First-principles data

TaRuPd4 (space group F-43m), fixed TaRuNi4 cell / DFT (r2SCAN) / bulk modulus B_0 679 GPa
PInO3 (space group Pnma) / DFT (PBEsol) / bulk modulus B_0 106 GPa
La2YIn3Te6 (space group C2/m) / SevenNet-0 (machine-learned potential) / bulk modulus B_0 27 GPa
FeGe2 (iron digermanide) (space group C2/m) / PET-OMat-S (machine-learned potential) / bulk modulus B_0 127 GPa
SrPtCuGe2 (space group I-4m2) / MACE-MPA-0 (machine-learned potential) / bulk modulus B_0 72 GPa
Ga3Al5N7Sb (space group P3m1) / PET-MAD-S 1.6 (machine-learned potential) / bulk modulus B_0 125 GPa
Hg3SeTe2 (space group C2) / DFT (PBEsol) / bulk modulus B_0 31 GPa
Ti3Co4Cu (space group R-3m) / DFT (PBEsol) / bulk modulus B_0 205 GPa